{"compound": "gaseous tBuI", "system": "name: tert-butyl iodide", "method": "binary-encounter-Bethe (BEB) theory on G0W0 levels//ωB97X-D3(BJ)", "remark": "not checked against measurements", "total electron-impact ionization cross section at 70 eV [Å²]": 17.2, "total electron-impact ionization cross section at 100 eV [Å²]": 16.3, "total electron-impact ionization cross section at 200 eV [Å²]": 12.4, "total electron-impact ionization cross section at 500 eV [Å²]": 7.07, "total electron-impact ionization cross section at 1000 eV [Å²]": 4.23}
{"compound": "gaseous HfCl3(hmds)", "system": "name: (bis(trimethylsilyl)amido)trichlorohafnium", "method": "binary-encounter-Bethe (BEB) theory on G0W0 levels//ωB97X-D3(BJ)", "remark": "not checked against measurements", "total electron-impact ionization cross section at 70 eV [Å²]": 41.9, "total electron-impact ionization cross section at 100 eV [Å²]": 40.2, "total electron-impact ionization cross section at 200 eV [Å²]": 31.1, "total electron-impact ionization cross section at 500 eV [Å²]": 17.9, "total electron-impact ionization cross section at 1000 eV [Å²]": 10.7}
{"compound": "gaseous MoOS2", "system": "name: oxodisulfidomolybdenum", "method": "binary-encounter-Bethe (BEB) theory on G0W0 levels//ωB97X-D3(BJ)", "remark": "not checked against measurements", "total electron-impact ionization cross section at 70 eV [Å²]": 14.4, "total electron-impact ionization cross section at 100 eV [Å²]": 13.7, "total electron-impact ionization cross section at 200 eV [Å²]": 10.7, "total electron-impact ionization cross section at 500 eV [Å²]": 6.19, "total electron-impact ionization cross section at 1000 eV [Å²]": 3.73}
{"compound": "gaseous GaMe2(GeH3)", "system": "name: (germyl)dimethylgallium", "method": "binary-encounter-Bethe (BEB) theory on G0W0 levels//ωB97X-D3(BJ)", "remark": "not checked against measurements", "total electron-impact ionization cross section at 70 eV [Å²]": 14.9, "total electron-impact ionization cross section at 100 eV [Å²]": 14.1, "total electron-impact ionization cross section at 200 eV [Å²]": 11.0, "total electron-impact ionization cross section at 500 eV [Å²]": 6.49, "total electron-impact ionization cross section at 1000 eV [Å²]": 3.99}